formula & symmetry & case & theory & remark & result \\
\hline
CuPtNb & P-6m2 & - & DFT (r2SCAN) & - & electronic density of states near the Fermi level (within about 0.4 eV) 0.587 states/eV per atom \\
KReBr6 & R-3 & Ru substituting for Re, 1 in 4 & r2SCAN+rVV10 & doubtful & electronic density of states near the Fermi level (within about 0.4 eV) 0.465 states/eV per atom; total magnetic moment per cell 9.069 μ_B; maximum spin magnetic moment on a single atom 2.040 μ_B \\
ZnPd₄Sc₅ & P4/mmm & V_{Pd} (q = 0) center (site 2 of 2), 40-atom cell & DFT (r2SCAN) & - & electronic density of states near the Fermi level (within about 0.4 eV) 0.703 states/eV per atom \\
Al₃Ag₂La & P6/mmm & Alᵢ (q = 0) center, 36-atom cell & hybrid DFT (HSE06) & - & electronic density of states near the Fermi level (within about 0.4 eV) 0.290 states/eV per atom \\